DFT results

RuZr5Sb3 [#193], Sb-site Si (SiSb), 1 in 12 | r²SCAN | cell parameter a 8.638 angstrom | c-axis lattice parameter 5.866 angstrom | ⟨d_NN⟩ (dopant site, 13-fold coordination) 3.138 angstrom | change in average atomic volume -1.049 %
Al4PAsSb2 [#160] | r²SCAN | cell parameter a 4.154 angstrom | c-axis lattice parameter 40.85 angstrom